Calculated properties

At the PBE0-D3(BJ) level, gaseous V(NtBu)Et3 shows a V-N distance (centre to ligand) of 1.607 Å, a V-C distance (centre to ligand) of 2.011 Å, an intrinsic atomic orbital charge on the central V of 1.19 e and a Bader charge on the central V of 1.82 e.